Calculations on C₁₅H₁₃MnNO₅ (P1̄, No. 2) with r2SCAN+rVV10 yield an elastic constant (C45) of 0.5 GPa, an elastic constant (C46) of 2.4 GPa and an elastic constant (C56) of 0.6 GPa.
Calculations on CsCu₄S₃ (P4/mmm, No. 123) with r²SCAN yield an elastic constant (C11) of 99.5 GPa, an elastic constant (C12) of 15.7 GPa, an elastic constant (C13) of 38.8 GPa, an elastic constant (C33) of 70.3 GPa, an elastic constant (C44) of 25.3 GPa and an elastic constant (C66) of 15.3 GPa.
With r²SCAN, we obtain for In₇GeIrO₈ (F4̄3m, No. 216) an elastic constant (C11) of 240 GPa, an elastic constant (C12) of 80.3 GPa and an elastic constant (C44) of 39.2 GPa.
Calculations on C₃H₄ON₂S (P1̄, No. 2) with r2SCAN+rVV10 yield an elastic constant (C44) of 18.3 GPa, an elastic constant (C55) of 15.5 GPa, an elastic constant (C66) of 7.9 GPa, an elastic constant (C14) of -2.5 GPa, an elastic constant (C15) of 6.4 GPa and an elastic constant (C16) of 0.7 GPa.
Calculations on Y₄Ni₂In₅ (P2/m, No. 10) with r²SCAN yield an elastic constant (C11) of 117 GPa, an elastic constant (C12) of 45.2 GPa, an elastic constant (C13) of 52.8 GPa, an elastic constant (C22) of 89.3 GPa, an elastic constant (C23) of 52.8 GPa and an elastic constant (C33) of 118 GPa.
With r²SCAN, we obtain for CaRuB₄ (Cmmm, No. 65) an elastic constant (C11) of 463 GPa, an elastic constant (C12) of 74.3 GPa, an elastic constant (C13) of 86.9 GPa, an elastic constant (C22) of 444 GPa, an elastic constant (C23) of 89.8 GPa and an elastic constant (C33) of 401 GPa.
With r²SCAN, we obtain for Nb2Mn4Si5 (Ibam) an elastic constant (C11) of 333 GPa, an elastic constant (C12) of 91.4 GPa, an elastic constant (C13) of 51.0 GPa, an elastic constant (C22) of 335 GPa, an elastic constant (C23) of 68.4 GPa and an elastic constant (C33) of 311 GPa.
Calculations on MgH₂Se₂O₈ (P2₁/c, No. 14) with r²SCAN yield an elastic constant (C46) of 1.7 GPa.